Crystal, Space group, System, Theory, Remark, Result
PbZnSr2S4, #10, -, LDA, -, hole mass (harmonic mean over directions) 0.567 m_e
Sr2TeBr2, #166, uniaxial [0001] strain of +0.75%, rVV10, without LO-TO splitting, top optical phonon 157 cm-1
Al3Zn2Sc, #191, -, PET-OMat-S (machine-learned potential), without LO-TO splitting, top optical phonon 422 cm-1
Si4C3Ge, #215, -1.5% (001) biaxial strain, MS-PBEl, -, volume 12.5 Å³/atom